Formula & System & Functional & Remark & Result \\
\hline
β-Si3N4(0001) with 6.0 NH2 and 6.0 NH per nm² & etch step (*N)2Si(OH)2 + H3PO4(g) → (*N)Si(OH)2(OPO(OH)2)···*NH (H3PO4 adding across the Si-N back bond; once the site has reacted with 1 H2O; the site also has a dative bond to *NH2), 1.50 nm² cell & transition-state theory on HSE06-D3(BJ)//r2SCAN+rVV10 & r2SCAN+rVV10 missed its lab check on barriers; a higher saddle may lie on the way & log10 of the rate constant (s⁻¹) from the adsorbed state at 25 °C -0.8; log10 of the rate constant (s⁻¹) from the adsorbed state at 250 °C 5.4; log10 of the rate constant (s⁻¹) from the adsorbed state at 600 °C 8.8 \\
amorphous indium gallium zinc oxide with an atomic ratio of In:Ga:Zn = 1:4:1 & O atom (of a hydroxyl; neighbours Ga at 1.91 Å (which has 4 O), Zn at 2.19 Å (4 O), In at 2.37 Å (6 O); H at 0.989 Å; 0.99 Å from the defect) at interstitial H (charge +1; as a hydroxyl; nearest metals Ga at 2.3 Å, Zn at 2.3 Å, Ga at 2.4 Å, Ga at 2.5 Å and In at 2.8 Å) & r2SCAN with half a core hole & such values missed their lab check; a learned potential made the glass & O K-edge NEXAFS onset shift referenced to the same atom without the defect 2.11 eV; defect-induced shift of the same atom's O K-edge absorption centroid 1.40 eV \\
antipolar orthorhombic (Pbca) HfO2 with Al on 3.12% of the cation sites and P on 3.12% of the cation sites & stress-free, one quasi-random Hf30AlPO64 cell & DFT (r2SCAN) & not checked against measurements & calculated E_gap (counting any defect levels) 4.64 eV \\
surface reaction CH3CCHCCH3* → CH3CCHCCH2* + H* over θ-CuAl2(101) (Al/Cu termination) & - & harmonic transition-state theory on r2SCAN+rVV10//rev-vdW-DF2 & the same calculation in rev-vdW-DF2 missed its lab check on barriers & log10(k_rev/s⁻¹) at 300 °C, per site at unit coverages 3.8 \\